formula & symmetry & system & theory & remark & result \\
\hline
A15 GaNb$_3$ & - & substitutional cadmium on the gallium site, 12.5% Cd substitution & PW91 & - & density of states within about 0.4 eV of the Fermi energy 1.226 states/eV per atom \\
ScTh$_3$ & Pm$\bar{3}$m, cubic & - & r2SCAN+rVV10 & doubtful & density of states within about 0.4 eV of the Fermi energy 1.442 states/eV per atom; ΔH$_{mix}$ from the Fm$\bar{3}$m end members Th and Sc 49.88 meV/atom \\